Simulation summary

Compound, Space group, Theory, Lowest optical phonon at the zone centre (negative if imaginary) [cm⁻¹], Mean electronic relative permittivity
GeTi3O8, Cmmm, GGA-PBEsol, -108.4, 7.020